Formula, Space group, Theory, Result
K₃Co(CN)₆, P2₁/c, r2SCAN, calculated energy gap 4.84 eV
HfTaB₄, P6/mmm, r2SCAN, unscreened Drude ħω_p 7.43 eV; smallest principal value of unscreened ħω_p 7.09 eV; lowest plasmon energy 23.06 eV; localized surface plasmon resonance quality factor −ε_1/ε_2 at 633 nm 0.45; solar absorptivity of the opaque material 34 %; VLT (10 nm film) 30 %
EuMgNiH4, P213, r²SCAN+U, average europium spin moment with its induced spin polarisation included 7 μ_B
Sc, Fm-3m, r2SCAN, imaginary dielectric function ε_2 (interband only) at 0.5 eV 22; imaginary dielectric function ε_2 (interband only) at 0.75 eV 32; imaginary dielectric function ε_2 (interband only) at 1 eV 28; imaginary dielectric function ε_2 (interband only) at 1.25 eV 26; imaginary dielectric function ε_2 (interband only) at 1.5 eV 17; imaginary dielectric function ε_2 (interband only) at 2 eV 11
CsBeF₃, Pnma, r2SCAN, band gap pressure coefficient 259 meV/GPa; calculated volumetric deformation potential of the energy gap -4.71 eV; calculated direct-gap volume deformation potential a_V -5.36 eV; bulk modulus 18.2 GPa
Mn₄Pd₅Pt₄, I4/m, r2SCAN, cell volume per atom 14.9 A^3/atom
K₂NpGeSe₄, P2/m, r²SCAN+rVV10, hole effective mass along a 0.38 m0; m_h* along b 2.8 m0
MgIrTlH₆, P312, r²SCAN + SOC, energy separation of the spin-split valence bands 140 meV; spin-splitting coefficient α_VB 0.67 eV Å; spin splitting Δ_CB 260 meV